First-principles data

Task: estimate the rev-vdW-DF2 result for one In atom on a free-standing trigonal-prismatic (1H) TaS2 monolayer lacking one S atom in the upper face and the S atom directly beneath it (in its adsorbed configuration).
Answer: shortest In-S distance 3.21 Å